Calculated properties

DFT-r2SCAN run on tetragonal PbTiO3 in No. 99, point defect Mn_Ti finished: number of unpaired electrons in the +1 charge state = 2, number of unpaired electrons in the 0 charge state = 3, number of unpaired electrons in the -1 charge state = 4, number of unpaired electrons in the -2 charge state = 5, μ_Mn in the PAW sphere at defect charge state q = +1 = 2.14 μ_B, μ_Mn in the PAW sphere at defect charge state q = 0 = 2.71 μ_B
DFT-r2SCAN run on HfZrO4 in No. 4, point defect Fe_i, ordered alloy (remark: a lower state may be missing) finished: number of unpaired electrons in the +5 charge state = 3, number of unpaired electrons in the +4 charge state = 2, number of unpaired electrons in the +3 charge state = 1, number of unpaired electrons in the +1 charge state = 3, number of unpaired electrons in the -1 charge state = 1, number of unpaired electrons in the -2 charge state = 0.0